Calculated properties

1. O₃ScY (space group P3m1): DFT-PBE volume 12.6 Å³ per atom